Computed values

r2SCAN+rVV10 run on AlSb (space group F-43m), Ag on Al's site finished: shortest Ag–Sb bond length, q = 0 = 2.68 Å, off-centre displacement of the Ag atom at charge 0 = 0.02 Å, shortest Ag–Sb bond length, q = -1 = 2.66 Å, off-centre displacement of the Ag atom at charge -1 = 0.01 Å, shortest Ag–Sb bond length, q = -2 = 2.66 Å, off-centre displacement of the Ag atom at charge -2 = 0.01 Å